DFT results

Compound, Symmetry, System, Method, Remark, Ballistic conductance per width [G₀/nm], Ballistic conductance per cross-sectional area [×10¹⁵ S/m²], Ratio to the bulk's ballistic conductance per area, Ratio to the bulk's conductivity (at the same constant relaxation time), Share of the ballistic conductance in the majority spin channel [%], Ratio to the clean film's ballistic conductance (along the same crystal direction)
tetragonal NbP, I41md, "free-standing 1.09 nm thick (112) film, 10 atomic layers, unlike faces with the top one Nb-terminated, with 3.4 Cl atoms/nm² adsorbed in an ordered layer on the top face, 300 K, current along [1-10]", RPBE on rescaled r2SCAN geometries, not checked against measurements; functionals differ widely on its moments, 2.82, 0.199, 2.91, 1.06, 59, 0.798